Calculated properties

orthorhombic BeCdK₄O₄ (space group I222) / DFT (r2SCAN) / electronic part of the relative permittivity at the r²SCAN level: 3.10